Calculated properties

With DFT (PBEsol), we obtain for polar o-ZrO2 with 6.25% of the cations replaced by Mg and 3.12% of the O sites left vacant as compensation (stress-free, one quasi-random Zr30Mg2O62 cell, single domain, axis 1 the long one and 3 along the polarization as counted from fluorite) (remark: not checked against measurements) a 33 component of the piezoelectric stress tensor e of -0.79 C/m², a 31 component of the piezoelectric stress tensor e of -0.17 C/m², a 32 component of the piezoelectric stress tensor e of -1.29 C/m², a 15 component of the piezoelectric stress tensor e of 0.01 C/m² and a 24 component of the piezoelectric stress tensor e of 0.88 C/m².

Calculations on wurtzite AlN with Be on 8.33% of the cation sites and Sn on 8.33% of the cation sites (stress-free, one quasi-random Al40Be4Sn4N48 cell, single domain) with hybrid DFT (HSE06) (remark: not checked against measurements) yield a 33 component of the piezoelectric stress tensor e of 1.61 C/m², a 31 component of the piezoelectric stress tensor e of -0.59 C/m², a 15 component of the piezoelectric stress tensor e of -0.31 C/m² and a clamped-film piezoelectric coefficient e31,f of -1.09 C/m².